Simulation summary

Within HISS, the (11-20) surface of NaFeO6I [P312] (10.0 Å film) is found to have a largest spin moment on one atom of 3.500 μB.
A neutral N-site vacancy (VN) in Zr<sub>8</sub>N<sub>2</sub>O [C2/m] (33-atom host supercell, chemical potentials taken from the elemental phases) was studied in PET-MAD-S 1.6 (machine-learned potential), where its formation energy equals 4.44 eV.
Within HSE06, a neutral Nb-site vacancy (VNb) in LaGe<sub>2</sub>NbO<sub>8</sub> [I-4] (60-atom host supercell, chemical potentials taken from the elemental phases) (remark: doubtful: it includes the strain energy of another functional's geometry) is found to have a formation energy of 14.95 eV.
Within PBEsol+DMFT, CdIrRhAl [F-43m] is found to have a calculated band gap of 0.00 eV.
Within optB88-vdW, Ba<sub>6</sub>Au<sub>3</sub>Sb<sub>2</sub>As [Immm] (remark: doubtful) is found to have a hole mass (harmonic mean over directions) of 0.444 m_e.
Fr4Zn2Cd2SbAs3 [Imm2] was studied in HSE06, where its energy of mixing from Fr2ZnCdAs2 and Fr2ZnCdSb2 in the P-6m2 structure equals 25.59 meV/atom.
A Cd-for-In substitution (CdIn) (site 1 of 2) in CsInBr<sub>3</sub> [I4/mmm] (1 of 6 replaced) was studied in HLE16, where its calculated widest gap near the Fermi level equals 0.354 eV and its calculated gap between filled and empty levels equals 0.000 eV.
Within r²SCAN, NbSiC<sub>2</sub> [Pmn2<sub>1</sub>] is found to have a density of states within about 0.4 eV of the Fermi level of 0.415 states/eV per atom.